polar orthorhombic HfO2 (space group 29) with cation-site Lu at 6.25% and compensating O vacancies on 1.56% of the O sublattice, (111)-oriented film, ε = +2% (biaxial), one Hf30Lu2O63 special quasirandom structure, monodomain, x1 along the long cell axis, x3 along P referenced to fluorite by r²SCAN (remark: not checked against measurements) => effective d33 of a film clamped by its substrate, along the film normal -0.15 pm/V
Mg and Ti co-doped wurtzite GaN (16.7% and 16.7% of cation sites, respectively), (0001) film, εxx = εyy = +2%, single SQS cell (Ga32Mg8Ti8N48), single ferroelectric domain by GGA-PBEsol (remark: the same calculation in r2SCAN+rVV10 missed its lab check) => effective d33 of a film clamped by its substrate, along the film normal 7.06 pm/V